DFT results

According to r2SCAN, orthorhombic Zr2GeN4 [Pmma, no. 51] has a ΔHf of -1.23 eV per atom. At the r2SCAN level, Li2TaO3 [Cmcm] shows a ΔHf of -2.66 eV per atom. According to r²SCAN+U, monoclinic CaMg6V5O12 [Cm, no. 8] has a spin-spiral stabilization energy relative to the most stable collinear configuration of 3.5 meV per magnetic atom, a twist rate of the spin spiral of 340 ° per nm, a spin-spiral wavelength λ of 11 Å and a deviation from collinearity of the nearest mutually rotated spins in the spin spiral of 81 deg. According to r2SCAN, the (101) surface of Zr4MnSi [P4/mcc] has a vacuum work function of 3.51 eV. At the r2SCAN level, monoclinic Sr4ON2 [P21/c, no. 14] shows a ΔHf of -1.29 eV per atom. At the r2SCAN level, CaB2TeO6 [P-31c] shows a calculated density of 4.00 g/cm^3, an E_hull (compound itself excluded from the hull) of 121 meV per atom and a cohesive energy (E_coh) of 5.64 eV per atom. At the r²SCAN+rVV10 level, orthorhombic Y2Te3 [Immm, no. 71] (ISPIN = 1) shows a ΔHf of -1.66 eV per atom. At the r2SCAN level, RuAl3 [P42/mnm] shows a calculated density of 4.38 g/cm^3, an E_hull (compound itself excluded from the hull) of 79 meV per atom and a cohesive energy (E_coh) of 4.79 eV per atom.